Compound & System & Method & Remark & Result \\
\hline
SiFI2 adsorbed on Si-terminated ZrSi2(021) (axes c < a < b) & - & r2SCAN+rVV10//rev-vdW-DF2 & the same calculation in rev-vdW-DF2 missed its lab check & ΔE$_{form}$ (ref. HF(g), SiH$_4$(g), HI(g), H$_2$(g)) -3.99 eV \\
CH$_3$CO(ads) on NiAl(100) with Al termination & - & RPBE//rev-vdW-DF2 & the same calculation in rev-vdW-DF2 missed its lab check & formation energy E$_f$ with respect to gaseous CH$_4$, H$_2$O and H$_2$ 1.24 eV \\
CHCCHCC adsorbed on the mixed aluminum/cobalt-terminated (110) face of CoAl already covered with 5.5 AlCl species per square nanometer & periodic surface cell of 0.91 square nanometres & rev-vdW-DF2 & this method missed its lab check on clean surfaces; an adsorbed state may be short-lived & formation energy w.r.t. CH$_4$(g) + H$_2$(g) 7.44 eV; ΔΔE_ads vs. clean surface (positive = weaker binding) 1.47 eV \\
an O vacancy near the interface of amorphous La2O3 on amorphous HfO2 & 5.4 Å into the amorphous HfO2 from interface 1, at a site bonded to 3 Hf, Fermi level at the VBM of amorphous La2O3, against O2 molecules & HISS & one site in one model; not converged with the cell's size; a lower structure may be missing; not checked against measurements & formation energy of the +2 charge state -2.45 eV \\
interstitial carbon near the 4H-SiC(0001)/Al$_2$O$_3$ interface & 4.0 Å into the amorphous Al2O3 from interface 2, the C face, (000-1), of 4H-SiC against Al2O3, bonded to 1 Al + 2 O at charge +2, bonded to 5 Al at charge -4, Fermi level at the VBM of 4H-SiC, against graphite & r2SCAN meta-GGA & one site in one model; not converged with the cell's size; not checked against measurements & formation energy of the +2 charge state 2.47 eV; formation energy of the +1 charge state 3.05 eV \\
V_O near the SiO$_2$/polar-face 4H-SiC interface (model 3) & a-SiO$_2$/4H-SiC(000-1) (C face), interface 2, 3.1 Å into the a-SiO$_2$, site with 2 Si neighbours, E$_F$ = E$_{VBM}$(4H-SiC), vs. O$_2$ molecules & r2SCAN meta-GGA & one site in one model; not checked against measurements & formation energy of the 0 charge state 5.34 eV \\
CHOH coadsorbed with acac on Rh(111) (acac preadsorbed at 1.3 nm⁻²) & 1.57 nm² cell, acac: acetylacetonate & optB88-vdW//rev-vdW-DF2 & the same calculation in rev-vdW-DF2 missed its lab check on clean surfaces & formation energy E$_f$ with respect to gaseous CH$_4$, H$_2$O and H$_2$ 0.96 eV \\
Zn_i at the a-SiO$_2$/a-InGaZnO$_4$ interface (model no. 2) & 0.7 Å into the amorphous SiO2 from interface 1, bonded to 4 O at charge +2, bonded to 4 O at charge 0, Fermi level at the VBM of amorphous InGaZnO4, against hcp Zn & HISS & one site in one model; a hybrid's energy for a metal is a doubtful reference; not checked against measurements & formation energy of the +1 charge state -2.67 eV \\
WCl adsorbed on (112)-oriented, Si-terminated tetragonal WSi$_2$ after prior adsorption of 4.8 I atoms/nm² & periodic surface cell of 1.24 square nanometres & RPBE//rev-vdW-DF2 & the same calculation in rev-vdW-DF2 missed its lab check on clean surfaces & E$_f$ [reference phases: W(s), HCl(g), H$_2$(g)] 0.35 eV; ΔΔE_ads vs. clean surface (positive = weaker binding) 1.32 eV \\
HCOO on the Ru(0001) surface at a 2,3-dimethyl-1,3-butadiene precoverage of 1.3 molecules nm⁻² & 1.59 nm² cell, dmbd: 2,3-dimethylbutadiene & rev-vdW-DF2 & this method missed its lab check on clean surfaces & formation energy E$_f$ with respect to gaseous H$_2$O, CH$_4$ and H$_2$ 0.60 eV \\
Ir(C2H4)2Cp adsorbed on Si-terminated IrSi(011) (axes b < a < c) & - & RPBE//rev-vdW-DF2 & the same calculation in rev-vdW-DF2 missed its lab check & formation energy (against Ir(C2H4)2Cp(g)) 0.26 eV \\
SiH3SiHSiH3 adsorbed on Si-terminated NiSi2(111) precovered with 8.7 Cl per nm² & 1.15 nm² cell & rev-vdW-DF2 & this method missed its lab check on clean surfaces; the surface itself rearranges & formation energy w.r.t. SiH$_4$(g) + H$_2$(g) 0.66 eV; ΔΔE_ads vs. clean surface (positive = weaker binding) 1.51 eV \\